Calculated properties

Al5P2As3 (space group R3m), (11-20) surface, 8.0 Å film
functional: CHGNet 0.3.0 (machine-learned potential)
surface energy: 0.46 J/m^2

ordered Rb0.5K0.5Br0.5I0.5 (space group P4/mmm), (110) surface, 14.1 Å thin film
functional: PET-OMat-S (machine-learned potential)
surface energy: 0.08 J/m^2

ordered Zn0.5Hg0.5S0.5Se0.5 (space group R3m), (11-20) surface, 8.1 Å thin film
functional: GGA-PBEsol
surface energy: 0.29 J/m^2

Rb2Pd3Se4 (space group Fddd), (010) surface, 8.3 Å film
functional: GGA-PBEsol
surface energy: 0.78 J/m^2